Simulation summary

We ran r2SCAN+rVV10 on NaSrN (space group C2/m) and found that its volume is 28.6 Å³/atom.